Calculated properties

The reaction Ru(tmm)(CO)3 → Ru(tmm)(CO)3* (between the inhibitors; Ru(tmm)(CO)3 = tricarbonyl(trimethylenemethane)ruthenium) at a full inhibitor layer of thiophene (bound by thiophene → C4H4S*; 2.5 per nm²), less one molecule per cell, on Ru (0001), bare (1.57 nm² surface unit cell) was studied in optB88-vdW//r2SCAN+rVV10 (remark: not checked against measurements), where its ΔE_rxn (separated reactants → adsorbed products) equals -1.33 eV.
*Mo(CH₂CHCH₂) → *Mo(CH₂CCH₂) + *H over Mo(321) was studied in optB88-vdW//rev-vdW-DF2 (remark: this method puts whole depositions too far uphill), where its surface reaction energy ΔE, each adsorbate in its own cell equals -0.12 eV.